{"formula": "Ni adatom on a free-standing 1H-TaS₂ monolayer containing a single top-layer S vacancy", "case": "at the site where it settles coming from above", "xc": "rev-vdW-DF2", "remark": "the same calculation in r2SCAN+rVV10 missed its lab check", "h above the central plane of the sheet [Å]": 1.52}